Simulation summary

Ir<sub>Ge</sub> in As<sub>2</sub>GeTe<sub>4</sub> in R-3m (1 out of 4) was studied in r2SCAN+rVV10 (remark: doubtful), where its substitution energy equals 0.23 eV.